First-principles data

| compound | case | functional | remark | result |
|---|---|---|---|---|
| a single Mo adatom on Cu(111) with Ga in a quarter of its top layer | - | transition-state theory on PBEsol with r²SCAN+rVV10's prefactor | not checked against measurements; the added element's arrangement is assumed; only a scale, as the barrier is under 3 kT | surface-diffusion hop rate per path, lowest-barrier direction, 250 °C 6.5e+10 s⁻¹; surface-diffusion hop rate per path, lowest-barrier direction, 400 °C 1.2e+11 s⁻¹ |
| a-SiO₂ with an OH site density of 4.1 sites/nm² | reaction O-H* + Mo(cht)(CO)3 → O-Mo(CO)3(cht·H)* (Mo(cht)(CO)3 = tricarbonyl(cycloheptatriene)molybdenum) at a full inhibitor layer of trimethoxy(propyl)silane (bound by Si(nPr)(OMe)3 + H* → SiC5H13O2* + CH4O; 2.8 per nm²), 1.45 nm² cell, gas at 10 Pa | transition-state theory on rev-vdW-DF2//r²SCAN+rVV10 | not checked against measurements; from a constrained structure, not a true saddle; one patch of a glass that a learned potential made; the slab has a lower form; with estimated vibrations | log k (base 10, k in s⁻¹) for the surface reaction from the adsorbed state at 250 °C -14.8 |
| amorphous Si2N2O with 1.7 NH2, 3.4 OH and 3.4 NH per nm² | reaction AsH3 → AsH2* + H* (with the H going to the surface's N or O, opening one of the surface's Si-N bonds), 1.18 nm² cell | r²SCAN+rVV10 | this method missed its lab check on barriers; its edge-sharing tetrahedra may be unusually reactive; one patch of a glass that a learned potential made; the slab has a lower form | energy barrier with respect to the adsorbed state 1.76 eV; TS energy relative to separated reactants 1.43 eV |
| MoCl₂Br₃⁻(g) → MoCl₂Br₂(g) + Br⁻(g) | - | ωB97M-V//ωB97X-D3(BJ) | not checked against measurements | ΔE_diss(0 K) 2.20 eV |
| reaction CO* → C* + O* on Al-terminated θ-CuAl2(001) precovered with 10.9 O per nm² | 1.46 nm² cell | optB88-vdW//rev-vdW-DF2 | not checked against measurements; the surface itself rearranges; the layer rearranges into a higher form than its reference, and a lower one may exist; an adsorbed state may be short-lived; the layer has a lower arrangement that the search missed; may include a further rebuilding of the surface | ΔE of reaction with adsorbates at infinite separation -2.93 eV |
| reaction Pt(CH3)(cod)* → Pt(CH3)* + cod* on Si-terminated PtSi(011) (axes b < a < c) | cod: 1,5-cyclooctadiene | rev-vdW-DF2 | this method missed its lab check; a much lower path may exist; DFT didn't follow the whole path | intrinsic activation energy of the surface step, from the adsorbed reactant 1.38 eV |
| two H trapped at one O vacancy in amorphous In–Ga–Zn–O with an In:Ga:Zn cation ratio of 3:2:1 | mean over sites | HSE06 (relaxed in HSE06) + transition-state theory with r²SCAN prefactors | a learned potential made the glass; not checked against measurements; in r2SCAN it would probably ionise first at some sites | log10 hopping rate [s⁻¹], easiest (lowest-E_a) H hop among metals, charge 0, 100 °C 1.5; log10 hopping rate [s⁻¹], easiest (lowest-E_a) H hop among metals, charge 0, 250 °C 4.7; log10 hopping rate [s⁻¹], easiest (lowest-E_a) H hop among metals, charge 0, 400 °C 6.4 |
| clean anatase TiO₂(101) | surface O atom (bonded to O and 3 Ti; 0.5 Å below the adsorbate-free surface's top heavy atom; one of 2 alike) beside reacted F2 (split into 2 × F (on Ti)), coverage 0.86 per nm² | r²SCAN on r²SCAN+rVV10 geometries | other products may be lower; less sure, as electrons probably drifted into a level that the hole pulls down | QTAIM charge of O in the presence of the core hole, including the hole's charge -0.37 e |
| the reaction Mo(C6H6)* + O* → Mo* + cyclo[CH(O)CHCHCHCHCH]* on Mo(111) | - | harmonic transition-state theory on RPBE//rev-vdW-DF2 | the saddle is only one stage's, and another may be higher; DFT didn't follow the whole path | log10 of the forward rate coefficient in s⁻¹ per surface site at 200 °C, for unit coverages of the reactants -12.1; log10 of the forward rate coefficient in s⁻¹ per surface site at 300 °C, for unit coverages of the reactants -8.0; log10 of the forward rate coefficient in s⁻¹ per surface site at 400 °C, for unit coverages of the reactants -5.0; log10 of the reverse rate coefficient in s⁻¹ per surface site at 300 °C, for unit coverages of the reacting species 9.6 |
| O_i defect in amorphous In-Ga-Zn oxide, cation ratio In:Ga:Zn = 1:4:1 | at a site where it rests at charge 0 as a peroxide ion, with O bonded to In at 2.17 Å, In at 2.23 Å, and O bonded to Ga at 1.93 Å, Ga at 2.02 Å | HISS | a learned potential made the glass; not checked against measurements, and a related check on crystals missed; a single hole may be bound too weakly; one site in one model | effective electron–electron correlation energy U -0.63 eV |
| surface-hydroxylated m-HfO₂(-111) (2.3 OH_t and 2.3 OH_br per nm²) | C atom (bonded to 3 H and Al) of intact adsorbed AlMe3, coverage 0.76 per nm² | PBEsol ΔSCF on r²SCAN+rVV10 geometries | its lab check passed, but had no case like this | C 1s binding energy (referenced to the vacuum level of the adsorbate-free surface, calibrated to one measured line) 287.84 eV |
| AlN(10-10) surface without adsorbates | reaction GaCl3(g) → GaCl2* + Cl* (dissociative adsorption; GaCl2 goes to the N atom and Cl to the Al atom) at two bonded surface atoms (bare Al and bare N), 1.23 nm² cell | r²SCAN+rVV10 | - | zero-point energy correction to the adsorption energy before reaction 0.02 eV; change in zero-point energy from the separated reactants to the product 0.02 eV |
| amorphous In-Ga-Zn oxide (In:Ga:Zn = 4:2:3) | Zn atom (bonded to 4 O; 2.35 Å from the defect) at interstitial H (charge +1; as a hydroxyl; nearest metals Zn at 2.3 Å, Zn at 2.6 Å, Zn at 2.7 Å, In at 2.8 Å and In at 2.8 Å) | HSE06 on r²SCAN geometries | such values missed their lab check; a learned potential made the glass | ⁶⁷Zn NMR quadrupolar coupling parameter C_Q -13.9 MHz |
| amorphous Ga-Zn-O with Ga:Zn = 1:5 | Ga atom (bonded to 4 O; 3.55 Å from the defect) at interstitial H (charge -1; as H on metal; nearest metals Zn at 1.6 Å, Zn at 1.8 Å, Zn at 1.9 Å, Zn at 3.3 Å and Zn at 3.4 Å) | HSE06 on r²SCAN geometries | such values missed their lab check; a learned potential made the glass; usually not the lowest form at this charge | C_Q(⁷¹Ga) -23.5 MHz |
| clean Ru(0001) | (ethylcyclopentadienyl)(pyrrolyl)ruthenium adsorbed on a full inhibitor layer of (dimethylamino)trimethylsilane (bound by SiMe3(NMe2) → SiC5H14N* + ½ H2; 1.9 per nm²), 1.57 nm² cell | optB88-vdW//r²SCAN+rVV10 | not checked against measurements | adsorption energy for molecular (undissociated) adsorption, negative if favorable -0.83 eV |
| monoclinic (P21/c) ZrO2 with Gd on 6.25% of the cation sites, Ga on 6.25% of the cation sites and compensating vacancies on 3.12% of the O sites | stress-free, one quasi-random Zr28Gd2Ga2O62 cell | hybrid DFT (HSE06) | not checked against measurements; 4f levels left out | computed energy band gap (counting any defect levels) 5.42 eV |